Calculated properties

## clean TiN(100), reaction Ru(EtCp)(NC4H4) → C11H12NRu* + H* (by C-H scission, on the surface's metal atoms; Ru(EtCp)(NC4H4) = (ethylcyclopentadienyl)(pyrrolyl)ruthenium) at a full inhibitor layer of acetic acid (bound by AcOH → C2H3O2* + ½ H2; 5.6 per nm²), less one molecule per cell,, in-plane cell area 1.78 nm²
optB88-vdW//r2SCAN+rVV10 results
remark: not checked against measurements; from a constrained structure, not a true saddle
ΔE‡ relative to the separated reactants: 0.21 eV
change in transition-state energy due to the inhibitor (inhibited − uninhibited, most favorable site on each): 0.79 eV

## a-HfO2 (6.7 OH/nm²), reaction Hf(NMe2)4 → HfC8H24N4(H)* (in which the surface's O-H bond parts, with what it took from the surface in brackets; Hf(NMe2)4 = tetrakis(dimethylamido)hafnium) at a full inhibitor layer of isopropanol (bound by iPrOH + OH* → C3H7O* + H2O; 5.0 per nm²), less one molecule per cell,, in-plane cell area 1.19 nm²
r2SCAN+rVV10 results
remark: not checked against measurements; one patch of a glass that a learned potential made
ΔE‡ relative to the separated reactants: 0.25 eV
barrier height measured from the adsorbed state: 0.97 eV
adsorbed-product state energy with respect to the isolated reactants: 0.14 eV

## bare Ru(0001) surface, reaction Ru(tmm)(CO)3 → Ru(tmm)(CO)2* + CO* (Ru(tmm)(CO)3 = tricarbonyl(trimethylenemethane)ruthenium) at a full inhibitor layer of phenol (bound by phenol → C6H5O* + ½ H2; 2.5 per nm²), less one molecule per cell,, in-plane cell area 1.57 nm²
rev-vdW-DF2//r2SCAN+rVV10 results
remark: not checked against measurements
ΔE‡ relative to the separated reactants: -3.18 eV
barrier height measured from the adsorbed state: 0.26 eV
change in transition-state energy due to the inhibitor (inhibited − uninhibited, most favorable site on each): 0.16 eV
adsorbed-product state energy with respect to the isolated reactants: -3.27 eV